DFT results

Ir (Fm-3m), cleavage through a sheet of Re on Ir sites in the (111) plane, 3.91 Re per nm² or 1 per 4 primitive cells of the plane, neutral cell, cut between atomic planes 2.22 Å apart / r2SCAN+rVV10 on r2SCAN geometries (remark: the same calculation in r2SCAN missed its lab check) / change in the relaxed work of separation per Re atom (its segregation energy from the crystal to the new surface, negative if it embrittles) 0.38 eV / relative change in the relaxed work of separation (from the pure crystal's) 4.0 %